Calculated properties

Compound; Space group; Case; Theory; Workfunction [eV]
TiSeBr(102) surface; P2₁/m, No. 11; -; r2SCAN+rVV10; 5.00
hafnium niobium carbide (Hf₂Nb₂C₃); C2/m, No. 12; (31-1)-oriented surface; r2SCAN; 3.80
titanium rhodium arsenide (TiRhAs); Pnma, No. 62; (210)-oriented surface; r2SCAN; 4.37
o-RuScSi(112) surface; -; -; r2SCAN; 4.14
zirconium zinc arsenide (Zr₂ZnAs); P2₁/m, No. 11; (100)-oriented surface; r2SCAN; 4.24
MnNi₂ intermetallic; I4₁/amd, No. 141; (116)-oriented surface; r2SCAN; 4.57
dysprosium nickel phosphide (DyNi₂P₂); I4/mmm, No. 139; (103)-oriented surface, no spin; r2SCAN; 3.98
Ho₅Tl₃ intermetallic; P6₃/mcm, No. 193; (11-22)-oriented surface; r2SCAN; 3.39
ScCd₃ intermetallic; P6₃/mmc, No. 194; (10-10)-oriented surface; r2SCAN+rVV10; 4.24
ScPt₂In₇ intermetallic; I4/mmm, No. 139; (105)-oriented surface; r2SCAN; 4.13
Hf5TaC6; C2/m; (10-1) surface; r2SCAN; 3.72
HfZn; Pm-3m; (221) surface; r2SCAN; 4.00
Fe₂DySiC(112) surface; Cmcm, No. 63; -; r2SCAN; 3.99
Zr₄CuAl intermetallic; P4/mmm, No. 123; (103)-oriented surface; r2SCAN; 4.08
NdPt₃Al₂ intermetallic; P6/mmm, No. 191; (11-21)-oriented surface; r2SCAN; 4.16
Co₁₄Ni intermetallic; P4₂/mnm, No. 136; (001)-oriented surface; r2SCAN; 4.45
scandium palladium germanide (Sc₂PdGe); Fm-3m, No. 225; (110)-oriented surface; r2SCAN; 3.70
MoZn7; Fm-3m; (110) surface; r2SCAN; 4.27
T2-Nb₅SiB₂(102) surface; -; -; r2SCAN; 4.01
tin telluride (SnTe₅); P2/m, No. 10; (110)-oriented surface; r2SCAN+rVV10; 4.84
NiAs-type scandium monotelluride(20-21) surface; -; -; r2SCAN+rVV10; 3.20
LaPd₅ intermetallic; P6/mmm, No. 191; (21-30)-oriented surface; r2SCAN; 3.90
YNiGa2; Cmcm; (170) surface, no spin; r2SCAN; 3.27
GdAl4; Imma; (001) surface; r2SCAN; 3.99